Computed values

When Ag6SnTe4 (space group Fmm2) is calculated with r2SCAN+rVV10, the bulk modulus B_0 is 52 GPa. When RhSnS4 (space group C2/m) is calculated with r2SCAN+rVV10, the volume-normalized absorption cross section of a small nanosphere in water (400–700 nm) is 5.9 μm²/μm³ and the volume-normalized absorption cross section of a small nanosphere in water (700–1350 nm) is 9.7 μm²/μm³. We ran r2SCAN on Ca3LaZn8 (space group P3m1) and found that its Fermi-level DOS projected onto Ca 3d orbitals (per eV per Ca atom) is 0.52, its Fermi-level DOS projected onto La 5d orbitals (per eV per La atom) is 0.84, its Fermi-level DOS projected onto La 4f orbitals (per eV per La atom) is 0.12 and its Fermi-level DOS projected onto Zn 3d orbitals (per eV per Zn atom) is 0.008. We ran r2SCAN+rVV10 on CsDyMnS3 (space group Cmcm) and found that its m_h* (∥ a) is 4.2 mₑ, its m*_h,b is 5.3 mₑ and its c-axis hole mass m_h,c is 5.6 mₑ. When CaInUCl6 (space group P-31c) is calculated with r2SCAN+U, the magnetic moment per atom is 0.3 Bohr magnetons per atom. When Rb2InPuCl6 (space group P21/c) is calculated with r2SCAN+rVV10, the electron effective mass at 3° from the normal to the ab plane is 21 mₑ, the electron effective mass along the b axis is 21 mₑ and the effective electron mass at 3° to the a direction is 32 mₑ. We ran r2SCAN on EuCuScSe2S (space group Cmcm) and found that its shortest Cu–S bond length is 2.32 Å, its shortest Cu–Se bond length is 2.42 Å, its shortest Sc–S bond length is 2.64 Å and its shortest Eu–S bond length is 2.95 Å. We ran r2SCAN+rVV10 on Cs2TlCaCl5 (space group P4/mmm) and found that its electron effective mass in the ab plane is 0.48 mₑ. When ScW4O12 (space group C2/m) is calculated with r2SCAN+U, the occupation n_3d per Sc atom is 1.1, the occupied Sc 3d band center relative to the Fermi level is -5.68 eV, the occupation n_5d per W atom is 3.2, the occupied W 5d band center relative to the Fermi level is -6.16 eV, the occupation n_2p per O atom is 4.9 and the occupied O 2p band center relative to the Fermi level is -5.45 eV. We ran r2SCAN on Cu8GaAl2 (space group C2/m) and found that its occupation n_3d per Cu atom is 9.7, its occupied Cu 3d band center relative to the Fermi level is -3.54 eV, its occupation n_4s per Ga atom is 1.3, its occupied Ga 4s band center relative to the Fermi level is -7.23 eV, its occupation n_4p per Ga atom is 2.8 and its occupied Ga 4p band center relative to the Fermi level is -4.06 eV. We ran r2SCAN+U on AgNiPd2O6 (space group C2/m) and found that its shear modulus is 25.1 GPa, its Young's modulus E is 68.0 GPa, its Poisson's ratio (μ) is 0.36, its ρ_calc is 6.00 g cm⁻³, its inverse volume compressibility is 64.7 GPa and its universal anisotropy index A^U is 21. We ran r2SCAN on EuZn2Si2O7 (space group Cmcm) and found that its zz component of the Eu electric-field-gradient tensor in its principal axis system is 18.5 ×10²¹ V/m², its η_Q(Eu) is 0.31, its abs(C_Q) for Eu is 403 MHz, its highest-frequency Eu NQR line is 119 MHz, its zz component of the Zn electric-field-gradient tensor in its principal axis system is 1.55 ×10²¹ V/m² and its η_Q(Zn) is 0.24.